1. hexagonal La2O3 in P-3m1, Hf on La's site next to interstitial O, charge 0, spin 1/2, about Cs symmetry, nucleus: Hf with 5 O at 2.00 to 2.11 Å, part of the defect, 3.32 Å from the atom with the most spin: PBEsol on HSE06 geometries (remark: this charge is never the stable one) atomic spin population (Voronoi partitioning) 0.004 electrons
2. monoclinic HfO2, Ta atom occupying a Hf lattice site adjacent to an In atom occupying a Hf lattice site (Ta_Hf–In_Hf), charge +1, spin 1/2, about C1 symmetry, nucleus: Hf with 7 O at 2.04 to 2.23 Å, 2.23 Å from the atom with the most spin: PBEsol on HSE06 geometries atomic spin population (Voronoi partitioning) -0.009 electrons
3. 4H-SiC, Mg atom occupying a Si lattice site (Mg_Si), 4H polytype, charge -1, spin 1/2, on the quasi-cubic site of Si, about Cs symmetry, nucleus: C with 4 Si at 1.87 to 1.90 Å, 6.4 Å from the atom with the most spin, mean of 2 alike: r2SCAN on HSE06 geometries atomic spin population (Voronoi partitioning) 0.025 electrons
4. diamond cubic Si in Fd-3m, Zn on Si's site next to interstitial Cr, charge -1, spin 5/2, about C3v symmetry, nucleus: Si with 3 Si at 2.34 to 2.38 Å, 1 Zn at 2.45 Å and 1 Cr at 2.68 Å, 2.68 Å from the atom with the most spin, mean of 3 alike: PBEsol on HSE06 geometries atomic spin population (Voronoi partitioning) 0.067 electrons
5. β-Si3N4 in P63/m, Hf on Si's site next to interstitial O, charge -1, spin 1/2, about C1 symmetry, nucleus: Hf with 4 N at 1.99 to 2.08 Å and 1 O at 2.04 Å, part of the defect, 2.04 Å from the atom with the most spin: r2SCAN on HSE06 geometries (remark: this charge is never the stable one) atomic spin population (Voronoi partitioning) -0.011 electrons
6. HfZrO4 in Pc, Co on Hf's site, polar orthorhombic phase, Hf and Zr in alternate (001) planes, charge 0, spin 5/2, about C1 symmetry, nucleus: Co with 6 O at 1.96 to 2.09 Å, part of the defect and with the most spin: r2SCAN on HSE06 geometries (remark: a lower, rearranged state exists) atomic spin population (Voronoi partitioning) 3.126 electrons